Computed values

When tetrakis(tert-butoxo)hafnium adsorbed on native oxide of tungsten, modeled as amorphous WO3 with 4.1 OH per nm² (1.46 nm² cell) is calculated with ωB97M-V//r2SCAN+rVV10 (remark: not checked against measurements; one patch of a glass that a learned potential made), the molecular adsorption energy (negative if bound) is -1.54 eV.
When (2,4-dimethylpentadienyl)(ethylcyclopentadienyl)ruthenium adsorbed on a full inhibitor layer of bis(dimethylamino)dimethylsilane (bound by SiMe2(NMe2)2 → SiC6H17N2* + ½ H2; 1.9 per nm²), less one molecule per cell, on bare Ru(0001) (1.57 nm² cell) is calculated with r2SCAN+rVV10 (remark: not checked against measurements), the molecular adsorption energy (negative if bound) is -1.38 eV.
When SiH2I2 adsorbed on a full inhibitor layer of butanethiol (bound by BuSH → C4H9S* + ½ H2; 6.1 per nm²) on clean copper (111) surface (1.48 nm² cell) is calculated with rev-vdW-DF2//r2SCAN+rVV10 (remark: not checked against measurements), the molecular adsorption energy (negative if bound) is -0.29 eV.
We ran optB88-vdW//r2SCAN+rVV10 on GaCl3 adsorbed on a full inhibitor layer of aniline (bound by aniline → C6H6N* + ½ H2; 2.6 per nm²) on clean molybdenum (110) surface (1.54 nm² cell) (remark: not checked against measurements) and found that its molecular adsorption energy (negative if bound) is -1.46 eV.
We ran optB88-vdW//r2SCAN+rVV10 on MoO2Cl2 adsorbed on a full inhibitor layer of hexamethyldisilazane (bound by SiMe3(NHSiMe3) + H* → SiC3H9* + SiC3H11N; 2.7 per nm²), less one molecule per cell, on amorphous Al2O3 surface bearing 7.2 OH groups per nm² (1.11 nm² cell) (remark: not checked against measurements; one patch of a glass that a learned potential made; the slab has a lower form) and found that its molecular adsorption energy (negative if bound) is -1.20 eV.
When pyridine adsorbed on amorphous Si3N4 film surface with NH2 and NH site densities of 4.3 and 4.3 nm⁻², respectively (1.16 nm² cell) is calculated with r2SCAN+rVV10 (remark: not checked against measurements; one patch of a glass that a learned potential made; the slab has a lower form), the molecular adsorption energy (negative if bound) is -0.68 eV.
When acetylacetone (enol) adsorbed on clean cobalt (0001) surface (0.84 nm² cell) is calculated with r2SCAN+rVV10, the molecular adsorption energy (negative if bound) is -1.35 eV.
We ran rev-vdW-DF2//r2SCAN+rVV10 on H2 adsorbed on a full inhibitor layer of methanesulfonic acid (bound by MeSO3H → CH3SO3* + ½ H2; 6.1 per nm²) on clean tungsten (110) surface (1.48 nm² cell) (remark: r2SCAN+rVV10 missed its lab check on layers' densities and losses) and found that its molecular adsorption energy (negative if bound) is -0.08 eV.
When bis(ethylcyclopentadienyl)ruthenium adsorbed on a full inhibitor layer of butanal (bound by butanal → C4H7O* + ½ H2; 5.6 per nm²), less one molecule per cell, on clean (100) surface of TiN (1.78 nm² cell) is calculated with r2SCAN+rVV10 (remark: not checked against measurements), the molecular adsorption energy (negative if bound) is -0.68 eV.
When TiI4 adsorbed on methylated amorphous SiO2 with 2.8 Si-CH3/nm² and 1.4 OH/nm² (model of SiOCH) (1.45 nm² cell) is calculated with rev-vdW-DF2//r2SCAN+rVV10 (remark: not checked against measurements; one patch of a glass that a learned potential made; the slab may have a lower form), the molecular adsorption energy (negative if bound) is -0.54 eV.
We ran rev-vdW-DF2//r2SCAN+rVV10 on HfCl4 adsorbed on a full inhibitor layer of butanethiol (bound by BuSH → C4H9S* + H*; 5.1 per nm²), less one molecule per cell, on pristine C54-TiSi2(001) (1.57 nm² cell) (remark: not checked against measurements; includes a rearrangement of the surface; it binds more strongly between the inhibitors; the slab has a lower form) and found that its molecular adsorption energy (negative if bound) is -0.32 eV.
We ran rev-vdW-DF2//r2SCAN+rVV10 on bis(ethylcyclopentadienyl)ruthenium adsorbed on a full inhibitor layer of (dimethylamino)trimethylsilane (bound by SiMe3(NMe2) + H* → SiC3H9* + C2H7N; 2.5 per nm²) on amorphous HfO2 surface bearing 6.7 OH groups per nm² (1.19 nm² cell) (remark: not checked against measurements; one patch of a glass that a learned potential made) and found that its molecular adsorption energy (negative if bound) is -0.78 eV.
When acetylacetone (enol) adsorbed on a-MoO3 surface (4.1 OH nm⁻²) representing the native oxide of molybdenum (1.46 nm² cell) is calculated with rev-vdW-DF2//r2SCAN+rVV10 (remark: not checked against measurements; a structure isn't fully relaxed; one patch of a glass that a learned potential made), the molecular adsorption energy (negative if bound) is -0.87 eV.
We ran rev-vdW-DF2//r2SCAN+rVV10 on B2H6 adsorbed on Si(110), with one H on each top Si atom (1.25 nm² cell) (remark: not checked against measurements) and found that its molecular adsorption energy (negative if bound) is -0.20 eV.
We ran optB88-vdW//r2SCAN+rVV10 on tetrakis(dimethylamido)hafnium adsorbed on a full inhibitor layer of bis(dimethylamino)dimethylsilane (bound by SiMe2(NMe2)2 → SiC6H17N2* + ½ H2; 1.2 per nm²), less one molecule per cell, on clean platinum (111) surface (1.67 nm² cell) (remark: not checked against measurements) and found that its molecular adsorption energy (negative if bound) is -2.85 eV.
When tetrakis(dimethylamido)hafnium adsorbed on a full inhibitor layer of aniline (bound by aniline + OH* → C6H6N* + H2O; 4.2 per nm²) on OH-covered Cu2O(100) (5.6 bridging OH per nm²), a model for native Cu oxide (1.43 nm² cell) is calculated with rev-vdW-DF2//r2SCAN+rVV10 (remark: not checked against measurements), the molecular adsorption energy (negative if bound) is -0.62 eV.